Computed values

r2SCAN predicts that Cs2AlF5 [P4/mmm] has a net moment of 0.00 μB per atom.
r2SCAN+U predicts that LiAlVF6 [P-31c] has a net moment of 0.00 μB per atom.
r2SCAN+U gives Mn2TaO3F3 [P21] a net moment of 0.00 μB per atom.
HSE06+D3 gives Bi2AlS4Cl [C2/m] a net moment of 0.00 μB per atom.
r2SCAN predicts that B3 AlP has a net moment of 0.00 μB per atom.
r2SCAN+rVV10 gives K2Pt3Se4 [Fmmm] a net moment of 0.00 μB per atom.
r2SCAN+rVV10 gives ScCrN2 [C2/c] a net moment of 0.00 μB per atom.
r2SCAN gives NaTlTc2O8 [I-4] a net moment of 0.00 μB per atom.